When TiAl2BaO6 (R32) is calculated with rigid-ion Morse (force field) (remark: without LO-TO splitting), the highest optical phonon frequency at Γ is 847 1/cm.